Computed values

crystal; case; theory; remark; bond dissociation enthalpy at 298 K [kJ/mol]
gas-phase reaction NiCl2(NCMe) → NiCl2 + MeCN; NCMe: acetonitrile; CCSD(T)//PBE0-D3(BJ); the program warned about an electronic state; 90.2